Computed values

compound & space group & theory & formation enthalpy [eV per atom] \\
\hline
rhombohedral H1 Pd6 Y9 & R3 & r2SCAN meta-GGA & -0.75 \\